Simulation summary

According to HISS, Hf on the Ga site (Hf$_\text{Ga}$) in cubic gallium(III) phosphide (net spin moment: 0 μB for charge +1, 1 μB for charge 0) (remark: from an extrapolated curve; such barriers missed their lab check, and real ones can be far lower) has a classical capture barrier from the configuration-coordinate curves (electron capture at charge +1) of 1.14 eV. According to harmonic transition-state theory on r2SCAN+rVV10//rev-vdW-DF2, Co(tmeda)Cl$_{2}$* + SiCl$_{3}$* → Co(tmeda)Cl* + SiCl$_{4}$* on Si-terminated CoSi$_{2}$(111) (tmeda: tetramethylethylenediamine) (remark: the same calculation in rev-vdW-DF2 missed its lab check on barriers; close to its periodic image, so may depend on the cell's size; further bonds break past the saddle) has a log10 of the forward rate constant in s⁻¹ (200 °C, per site at unit coverages) of 2.8, a log10 of the forward rate constant in s⁻¹ (300 °C, per site at unit coverages) of 4.6 and a log10 of the forward rate constant in s⁻¹ (400 °C, per site at unit coverages) of 5.9.